Compound  Symmetry  Case  Theory  Result
TiSrO$_{3}$  #160  +2.25% biaxial strain in the (11-20) plane, other dimensions held  LDA  mean in-plane stress, positive in tension 8.138 GPa
Cd$_{2}$Mg$_{2}$Se$_{3}$Te  #8  -  WC  calculated band gap 0.89 eV